Calculated properties

Ti2IrZn [Fm-3m], no spin / DFT (r2SCAN) / computed VBM–CBM gap: 0.00 eV
orthorhombic Rb2SrBr4 [Pbam] / r2SCAN+rVV10 / crystallographic density D_x: 3.58 g cm⁻³ / E_compound − E_competing phases: 12 meV per atom / cohesive energy: 3.54 eV atom⁻¹